compound & case & method & remark & lower bound on the base-10 logarithm of the uptake rate on Pt(111) relative to HfO$_2$ at 150 °C & upper end of the range of log10(rate on Pt(111) / rate on HfO$_2$) for uptake at 150 °C \\
\hline
clean platinum (111) versus OH-terminated amorphous HfO$_2$ (6.7 OH/nm²) & initial uptake of tetrakis(dimethylamido)hafnium after the inhibitor trimethoxy(propyl)silane (100 Pa; a full layer wherever it stays), precursor pressure of 10 Pa & transition-state theory on r2SCAN+rVV10 (no better than guessing on published processes) & this method missed its lab check on sticking probabilities; first steps on ideal surfaces, not a film's selectivity; one patch of a glass that a learned potential made; the limits are for a further step that takes 1 s or no time; this approach missed its lab check on selectivity; uptake on Pt(111) is rough & 7.8 & 19.6 \\